gaseous Ni(MeCp), name: (methylcyclopentadienyl)nickel by r2SCAN-D4//ωB97X-D3(BJ) (remark: not checked against measurements; a ground state's spin is unsure) → electron affinity E(optimized neutral) − E(optimized anion) 0.90 eV, anion vertical detachment energy 1.09 eV
gaseous SiMe(OEt), name: ethoxo(methyl)silicon by CCSD(T)//ωB97X-D3(BJ) (remark: not checked against measurements; more diffuse functions might bind the anion more; the ion is at best metastable) → electron affinity E(optimized neutral) − E(optimized anion) 0.09 eV, anion vertical detachment energy 0.22 eV